Calculated properties

- GaF3(01-12) at its fivefold site, reaction Ga* + 3 F* + 3 iPrOH(g) → Ga vacancy + Ga(OiPr)3(g) + 3 HF(g) at a top Ga atom (originally bonded to 5 F), 2.01 nm² cell: RPBE//r²SCAN+rVV10 (remark: r2SCAN+rVV10 missed its lab check on which materials etch) overall reaction energy per atom removed 3.28 eV
- HfF₄(100) with an extra HfF₄ formula unit, reaction Hf* + 4 F* + 3 Si(CH3)3(OCH3)(g) → HfF(OCH3)3(g) + 3 SiF(CH3)3(g) at the added Hf atom (originally bonded to 6 F), in-plane supercell area: 1.52 nm2: ωB97M-V//r²SCAN+rVV10 (remark: r2SCAN+rVV10 missed its lab check on which materials etch) overall reaction energy per atom removed 1.85 eV
- β-ZrF₄(100) slab with one ZrF₄ unit added, reaction Zr* + 4 F* + Htfac(g) → ZrF3(tfac)(g) + HF(g) (tfac = trifluoroacetylacetonate) at the added Zr atom (originally bonded to 6 F), in-plane supercell area: 1.54 nm2: RPBE//r²SCAN+rVV10 (remark: r2SCAN+rVV10 missed its lab check on which materials etch) overall reaction energy per atom removed 0.01 eV